Calculated properties

When N2H4* dissociation to NH2NH* + H* on F/Mo(110) with 7.1 F atoms/nm² (periodic surface cell of 1.12 square nanometres) is calculated with harmonic transition-state theory on optB88-vdW//rev-vdW-DF2 (remark: the same calculation in rev-vdW-DF2 missed its lab check on clean surfaces' barriers; the layer rearranges into a higher form than its reference, and a lower one may exist; any barrier to entering the layer is left out), the log10(reaction probability per collision from the gas) at 300 °C, site blocking by the layer ignored is 0.0.
We ran harmonic transition-state theory on RPBE//rev-vdW-DF2 on the reaction RuCp2* → Ru(cyclo[CCHCHCHCH])(Cp)* + H* on Ru(0001) precovered with 7.5 NH per nm² (periodic surface cell of 1.59 square nanometres) (remark: any barrier to entering the layer is left out; may be too fast, as any rise to the separated fragments isn't counted) and found that its log10(reaction probability per collision from the gas) at 300 °C, site blocking by the layer ignored is -16.1.
We ran harmonic transition-state theory on optB88-vdW//rev-vdW-DF2 on the reaction C2H2* → 2 CH* on Rh(111) precovered with 6.0 CO per nm² (1.01 nm² cell) (remark: the same calculation in rev-vdW-DF2 missed its lab check on clean surfaces' barriers; any barrier to entering the layer is left out) and found that its log10(reaction probability per collision from the gas) at 300 °C, site blocking by the layer ignored is 0.0.